DFT results

As15NF80 (P-6m2, hexagonal) was studied in rev-vdW-DF2, where its density equals 3.06 g cm⁻³ and its energy relative to the most stable decomposition products equals 8 meV per atom.
AlMoSi (P3212, trigonal) was studied in RPBE, where its RPBE-calculated hydrogen adsorption energy ΔE_H* equals -0.39 eV, its RPBE-calculated nitrogen adsorption energy ΔE_N* equals -0.88 eV and its RPBE adsorption energy of H relative to that of N equals 0.49 eV.